{"formula": "Ge2MnSe4", "sg": "R-3m", "case": "at 2 GPa", "xc": "r²SCAN+rVV10", "net magnetic moment μ [μB per atom]": 0.5}
{"formula": "CaMg2VO4", "sg": "Cmmm", "xc": "PBEsol+U", "remark": "not the ground state", "net magnetic moment μ [μB per atom]": 0.4}
{"formula": "CrCu₂Br₆", "sg": "R3̄", "case": "keeping the Cu₂MoBr₆ lattice", "xc": "HLE17", "net magnetic moment μ [μB per atom]": 0.2}
{"formula": "YGdAl4", "sg": "F-43m", "xc": "DFT (r2SCAN)", "net magnetic moment μ [μB per atom]": 1.3}
{"formula": "L12 Ni₃Mn", "sg": "Pm3̄m", "xc": "r²SCAN+SOC", "net magnetic moment μ [μB per atom]": 1.4, "experiment": "saturation moment per atom = 1.02 μB (atomically ordered)"}
{"formula": "IrMnSrAs₂", "sg": "F222", "xc": "DFT (r2SCAN)", "net magnetic moment μ [μB per atom]": 0.0}
{"formula": "Cu2AlBiO6", "sg": "R3", "xc": "DFT (r2SCAN)", "net magnetic moment μ [μB per atom]": 0.2}
{"formula": "Co₇Ir", "sg": "Fm3̄m", "xc": "DFT-PBEsol", "net magnetic moment μ [μB per atom]": 1.4}
{"formula": "AuCoSr₄", "sg": "P4/mmm", "xc": "rev-vdW-DF2", "net magnetic moment μ [μB per atom]": 0.0}
{"formula": "KLa2FeO6", "sg": "R-3", "xc": "AM05", "net magnetic moment μ [μB per atom]": 0.3}
{"formula": "SnMnSr₂O₆", "sg": "I4/m", "xc": "SOGGA", "net magnetic moment μ [μB per atom]": 0.3}
{"formula": "CoMn₂", "sg": "P3̄m1", "xc": "optPBE-vdW", "remark": "doubtful", "net magnetic moment μ [μB per atom]": 1.6}
{"formula": "Ni₂PdFeB₂", "sg": "Fmm2", "xc": "optB88-vdW", "remark": "not the ground state", "net magnetic moment μ [μB per atom]": 0.3}
{"formula": "Bi₂Mn₂Ba", "sg": "P3̄m1", "xc": "r²SCAN+SOC", "remark": "not the ground state", "net magnetic moment μ [μB per atom]": 2.0}
{"formula": "NiMnCo₂B₂", "sg": "Fmm2", "case": "shear strain of +0.75% between the [001] and [100] directions", "xc": "hybrid DFT (HSE06)", "net magnetic moment μ [μB per atom]": 1.2}
{"formula": "Mo2NiGa", "sg": "F-43m", "case": "on the lattice of Fe2NiGa", "xc": "DFT-PBEsol", "net magnetic moment μ [μB per atom]": 0.0}